Calculated properties

Compound	Symmetry	System	Functional	ε∞ (scissor-corrected to the HSE06 gap)	Static dielectric constant with the band gap corrected to the HSE06 value
AsB2P	I-42d, No. 122	carriers: electrons	PBEsol, with the gap widened to HSE06's	8.7	8.8
2H beta-gallium selenide	-	carriers: holes	PBEsol, with the gap widened to HSE06's	6.6	8.8